Simulation summary

Within hybrid DFT (HSE06), the (010) face of TmSeO3Cl (#62) (t_film = 6.9 Å) is found to have a computed VBM–CBM gap of 4.5 eV. Within DFT (r2SCAN), the (010) face of HfZrCoSi2 (#12) (t_film = 7.7 Å) is found to have a N(E) within ~0.2 eV of EF of 0.836 states/eV per atom. The (010) face of WMo (#67) (t_film = 6.7 Å) was studied in EAM (force field), where its surface energy σ equals 2.4 J/m². The (100) face of MgNiSi (#129) (t_film = 5.8 Å) was studied in MVS (remark: doubtful), where its N(E) within ~0.2 eV of EF equals 0.424 states/eV per atom. PdSnS (#29) was studied in PET-MAD-S 1.6 (machine-learned potential), where its E_f equals -0.5 eV per atom. Ba3SiS4O (R3m) was studied in r2SCAN+D3(BJ), where its conduction-band effective mass equals 0.73 mₑ. YVGe (#129) was studied in HSEsol, where its magnetic moment equals 0.2 μB/atom. A neutral Si-on-Ag antisite in YAg2Si2 (I4/mmm) (25-atom cell, from the pure elements) was studied in DFT (r2SCAN), where its defect formation energy equals 1.5 eV.